We ran HSE06 on Au substituting for Zr (Au_Zr) in monoclinic ZrO₂ (charge 0, spin 1/2, about C1 symmetry, nucleus: Zr with 7 O at 2.05 to 2.29 Å, 2.12 Å from the atom with the most spin) (remark: this charge is never the stable one; the isotropic part is numerically unsure by about 3 MHz; the isotropic part lacks core polarization) and found that its ⁹¹Zr isotropic hyperfine coupling constant is 11.8 MHz.

When Pd replacing Ta at the peak of the γ-surface path for a 1/2[11̄1] displacement on (110) in Ta in Im3̄m is calculated with r2SCAN, the Bader charge of Pd at the site nearest the fault plane is -1.33 e, the nearest-neighbour distance of Pd at the site closest to the fault plane is 2.776 Å, the QTAIM charge of Pd at a site remote from the fault is -1.33 e, the dNN(Pd) far from the fault is 2.868 Å and the defect relaxation volume away from the fault, in the bulk-like region is -3.9 Å3.

We ran r2SCAN+rVV10 on SiMe3(NMe2) adsorbed on bare tetragonal W2N(001), of the β-Mo2N type (coverage 0.68 per nm², intact) (remark: the surface is metastable, as it has a lower form; at best metastable, as a reacted form is lower in r2SCAN+rVV10) and found that its min. d(N–W), adsorbate N to surface W is 2.36 Å, its maximum adsorption-induced Si–N bond length change is 0.085 Å, its maximum adsorption-induced C–N bond length change is 0.037 Å and its maximum adsorption-induced C–H bond length change is 0.017 Å.

When Zn on B's site in BN in F-43m (charge +1, spin 1, about C3v symmetry, nucleus: B with 4 N at 1.52 to 1.57 Å, 1.52 Å from the atom with the most spin, mean of 3 alike) is calculated with HSE06, the ¹¹B nuclear quadrupole coupling eQV_zz/h is -0.24 MHz, the quadrupole asymmetry parameter is 0.20, the spin-up minus spin-down electron count in the atom's Voronoi cell is -0.006 electrons, the s-projected spin magnetization within the atom's PAW sphere is -0.003 electrons and the p-projected spin magnetization within the atom's PAW sphere is -0.007 electrons.

We ran HSE06 on r2SCAN geometries on a Zn atom (bonded to 5 O; 3.86 Å from the defect) at an O vacancy with one H 3.9 Å away (charge -1; as H on metal; the missing O was bonded to 1 In, 2 Ga and 1 Zn; the metals nearest to the vacant site are Zn at 1.5 Å, Ga at 1.8 Å, Ga at 2.1 Å, Zn at 2.6 Å and In at 3.6 Å) in a-In–Ga–Zn–O with cation ratio In:Ga:Zn = 2:3:1 (remark: such values missed their lab check; a learned potential made the glass; metals trap two of the electrons, and in HSE06 such forms are almost never as stable as charge +1; the sign means little, as η is near 1) and found that its C_Q(⁶⁷Zn) is 19.0 MHz.

We ran r2SCAN on an In atom (bonded to 6 O; to 5 O without the defect; 3.71 Å from the defect) at an O vacancy (charge 0; the missing O was bonded to 3 Ga; nearest metals Ga at 1.5 Å, Ga at 1.5 Å, Ga at 3.4 Å, Ga at 3.7 Å and Ga at 3.7 Å) in non-crystalline In-Ga oxide of metal composition In:Ga = 1:5 (remark: such values missed their lab check, which had only other elements; a learned potential made the glass; includes a lasting rearrangement of the glass) and found that its C_Q(¹¹⁵In) is 187 MHz and its η (EFG) is 0.85.

We ran optB86b-vdW on r2SCAN geometries on K on Rh's site in Rh in Fm-3m (remark: not checked against measurements) and found that its solution energy of K relative to bulk K is 4.26 eV.

We ran r2SCAN on an O atom (bonded to 1 In, 1 Ga and 2 Zn; 3.85 Å from the defect) at interstitial H (charge -1; as H on metal; nearest metals Ga at 1.6 Å, Ga at 2.0 Å, Ga at 2.9 Å, In at 3.0 Å and Zn at 3.3 Å) in a-In–Ga–Zn–O with cation ratio In:Ga:Zn = 1:3:6 (remark: not checked against measurements; a learned potential made the glass; usually not the lowest form at this charge; without the cell's charged background, about 0.2 eV higher per unit of positive charge; with the core hole its sign may differ) and found that its initial-state contribution to the O 1s binding energy shift from the average over O atoms in the defect-free film is 0.20 eV and its initial-state oxygen 1s core-electron binding energy minus that of the same atom without the defect is -0.20 eV.

When a free-standing (010) film of 6 cation layers cut from polar orthorhombic (Pca21) ZrO2 (polar axis c, 2×1 cell, bare, doped with 1 La for Zr and 1 interstitial H per 54 Å² cell, dopants in the outermost cation layer) is calculated with r2SCAN+rVV10 (remark: not checked against measurements), the average bond-vector change from doping in cation layer 1, counting from the doped side is 0.29 Å, the average bond-vector change from doping in cation layer 2, counting from the doped side is 0.21 Å, the average bond-vector change from doping in cation layer 3, counting from the doped side is 0.08 Å, the average bond-vector change from doping in cation layer 4, counting from the doped side is 0.02 Å, the average bond-vector change from doping in cation layer 5, counting from the doped side is 0.01 Å and the average bond-vector change from doping in cation layer 6, counting from the doped side is 0.00 Å.

When Zn at the bcc Mo Σ11 (113)[11̄0] symmetric tilt boundary (one solute atom per 0.99 nm²) is calculated with RPBE (remark: the same calculation in r2SCAN missed its lab check), the E_seg,min (from a bulk Mo substitutional site, negative if bound) is -0.54 eV.

When the reaction Al(CH3)2Cl* → Al(CH3)Cl* + CH3* on Al-terminated RuAl(100) precovered with 1.9 PF3 per nm² (1.07 nm² cell) is calculated with optB88-vdW//rev-vdW-DF2 (remark: the same calculation in rev-vdW-DF2 missed its lab check on clean surfaces' barriers; the surface itself rearranges), the transition-state energy referenced to the vapour-phase reactant is -1.33 eV and the ΔETS relative to the clean surface (gas-phase reference for both) is -0.34 eV.

When La substituting for C (La_C) in 4H-SiC (4H polytype, hexagonal (h) C site, charge +3, La relaxed off the site, no free-carrier scattering, 1e20 defects/cm³) is calculated with HSE06 (partly with r2SCAN force constants) + T-matrix and Boltzmann transport (remark: the same calculation in r2SCAN missed its lab check on dopants that give free carriers; the defect's scattering is probably a little low; from a small supercell, whose images affect the defect strongly), the mean defect scattering rate of 2 THz phonons is 6.0 ns⁻¹, the mean defect scattering rate of 3 THz phonons is 710 ns⁻¹, the mean defect scattering rate of 4 THz phonons is 240 ns⁻¹, the mean defect scattering rate of 6 THz phonons is 120 ns⁻¹, the mean defect scattering rate of 8 THz phonons is 230 ns⁻¹ and the mean defect scattering rate of 12 THz phonons is 210 ns⁻¹.

We ran r2SCAN on an O atom (bonded to 1 In and 2 Ga; 3.06 Å from the defect) at an O vacancy (charge 0; the missing O was bonded to 2 In and 1 Ga; nearest metals In at 1.6 Å, Ga at 1.8 Å, In at 2.7 Å, Ga at 3.0 Å and Ga at 3.3 Å) in non-crystalline In-Ga oxide of metal composition In:Ga = 1:2 (remark: such values missed their lab check; a learned potential made the glass) and found that its nuclear quadrupole coupling constant C_Q of ¹⁷O is 4.47 MHz and its η (EFG) is 0.76.

We ran HSE06 on La on Hf's site next to Y on Hf's site in HfSiO4 in I41/amd (in its lowest form at each charge) (remark: the supercell may bias an open shell's anisotropy; not checked against measurements) and found that its strain derivative of the defect formation energy, dE_f/dε, for biaxial tension in the (001) plane, q = +1, EF at the VBM is -466 meV/%, its minimum ∂E_form/∂ε over orientations, uniaxial tension along [100] with lateral relaxation, charge state +1, Fermi level at Ev is -243 meV/% and its formation energy change per unit tensile strain under [100] uniaxial stress, highest value over orientations, q = +1, EF at the valence band maximum is -201 meV/%.

We ran HSE06 on an O vacancy in amorphous In-Ga-Mg oxide (In:Ga:Mg = 1:1:1) (mean over 4 sites with 1 In + 1 Ga + 1 Mg around the O site) (remark: a learned potential made the glass; not checked against measurements; the RPA puts such levels lower in energy; at some sites another trap is over 1 eV lower) and found that its Ec − ε(2+/0) is 0.51 eV, its thermodynamic transition level ε(+2/0) measured downwards from the CBM, after any downhill hop in each charge state is 0.34 eV and its ε(+2/0) below the CBM, with both charge states at the same site is 0.51 eV.

When an O atom (in C11H10Co2O5; bonded to C, and to W of the surface; one of 2 alike) of the adsorbed product of the step CCTBA → CO* + C11H10Co2O5* (CCTBA dissociates at its Co-C bond) on bare W(110) slab (coverage 0.88 per nm²) is calculated with PBEsol ΔSCF on r2SCAN+rVV10 geometries (remark: not checked against measurements; the product may have lower forms), the ΔEB(O 1s) + Φ(adsorbate-free surface), relative to gaseous Co2(CO)6(HC≡CtBu), O bonded to C is -3.67 eV.

We ran PBEsol ΔSCF on r2SCAN+rVV10 geometries on a surface Hf atom (bonded to 6 O, and to O of the adsorbate; 1.9 Å below the adsorbate-free surface's top heavy atom) beside intact adsorbed RuO4 on hydroxylated monoclinic (1̄11) HfO₂ with surface densities of 2.3 × 10¹⁴ cm⁻² terminal OH, 2.3 × 10¹⁴ cm⁻² bridging OH and 2.3 × 10¹⁴ cm⁻² H₂O (coverage 0.76 per nm²) (remark: its lab check passed, but had no case like this; a bond of the surface opens; less sure for a transition metal in a compound) and found that its ΔEB(Hf 4f7/2) relative to the substrate line is 0.08 eV.

When the band of the C-H stretch of CH bonded to two C and Ru (10 modes per cell) at the reacting site after the step RuCp2 → Ru(C5H5)* + C5H5* on Ru(0001), with a quarter layer of O in hcp hollows (2×2) (1.0 nm² cell) is calculated with PBEsol (remark: such values missed their lab check in r2SCAN+rVV10; the product may have lower forms), the intensity-weighted band center in the harmonic approximation is 3150 cm-1.

When the gas-phase ligand exchange GaF3 + In(CH3)3 → Ga(CH3)F2 + In(CH3)2F is calculated with ωB97M-V//ωB97X-D3(BJ) (remark: not checked against measurements), the reaction enthalpy ΔHr (298 K) is -62.7 kJ/mol, the ΔrG(100 °C, 1 bar) is -65.3 kJ/mol, the ΔrG(200 °C, 1 bar) is -66.0 kJ/mol, the ΔrG(300 °C, 1 bar) is -66.6 kJ/mol and the ΔrG(400 °C, 1 bar) is -67.2 kJ/mol.

When the reaction Hf(NH3)CpCl2* → Hf(NH2)CpCl2* + H* on Hf/N-terminated HfN(100) is calculated with r2SCAN+rVV10//rev-vdW-DF2 (remark: the same calculation in rev-vdW-DF2 missed its lab check; the barrier may be too low, as DFT didn't follow the whole path), the activation energy from the adsorbed reactant is 0.66 eV.

We ran r2SCAN+rVV10 on the band of the C-C stretch of CH3 bonded to C (mixed with the rock of CH3 bonded to C; the higher in wavenumber of 2 such; one mode per cell) at the reacting site after the step Si-H* + Hf(NEtMe)4 → Si-NEtMe* + HfH(NEtMe)3 on Si(100)-(2×1), with one H on each dimer atom (1.2 nm² cell) (remark: the product may have lower forms) and found that its average length of the stretching bonds is 1.521 Å, its k∥ (Cartesian, interatomic, along the bond) is 18.2 eV/Å² and its relative contribution of the named vibration to the band is 40 %.

When an Al atom (in C3H11AlNO3; bonded to H, O and N, and to O of the surface) of the adsorbed product of the step O-AlH2(NMe3)* + O3 → O-AlH(NMe3)(OOOH)* (earlier: AlH3(NMe3) binds at O-H and loses H as H2) on (101) face of alpha-cristobalite SiO₂ carrying 4.9 hydroxyls per square nanometre as single silanols (coverage 0.61 per nm²) is calculated with r2SCAN+rVV10 (remark: the product may have lower forms), the Al–H bond length is 1.58 Å, the Al–O bond length is 1.80 Å, the Al–N bond length is 2.00 Å, the Al–O bond length to the surface is 1.70 Å and the z − z(top heavy atom of the adsorbate-free surface) is 1.3 Å.

When an O atom (bonded to 3 In; 2.11 Å from the defect) at an O vacancy (charge +2; the missing O was bonded to 2 In and 1 Zn; nearest metals Zn at 1.7 Å, In at 2.5 Å, In at 2.6 Å, In at 3.4 Å and In at 3.5 Å) in a-In–Ga–Zn–O with cation ratio In:Ga:Zn = 10:1:1 is calculated with r2SCAN (remark: not checked against measurements; a learned potential made the glass; without the cell's charged background, about 0.2 eV higher per unit of positive charge; with the core hole its sign may differ), the initial-state contribution to the O 1s binding energy shift from the average over O atoms in the defect-free film is 0.11 eV and the initial-state oxygen 1s core-electron binding energy minus that of the same atom without the defect is 0.56 eV.

We ran BEEF-vdW on rev-vdW-DF2 geometries on an ordered monolayer of the phosphonic acid C12H27O3P (R-PO(OH)2 → RPO3H* + H*, R = dodecyl, H* on a surface anion) on unpassivated (110) face of rutile-structured SnO₂ (2.33 molecules per nm², 1 per cell) (remark: this kind of calculation missed its lab check; sensitive to the slab's thickness; such changes were mostly too negative; protons moved, so the layer isn't quite the equation's product) and found that its coating-induced vacuum level shift without band bending is -1.16 eV.